Bi2KO6Sc [No. 146]
functional: r2SCAN meta-GGA
max. k_t²: 9.4 %
largest longitudinal piezoelectric strain constant d_33*: 10.0 pC/N
largest e_33 over all crystal orientations: 1.49 C/m²
maximum longitudinal piezoelectric voltage coefficient: 57.3 mV m/N
d_h: 12.4 pC/N
highest shear piezoelectric constant d of any crystal cut: 17.0 pC/N

CaF4OTi [No. 9]
functional: GGA-PBEsol
volume: 14 A^3/atom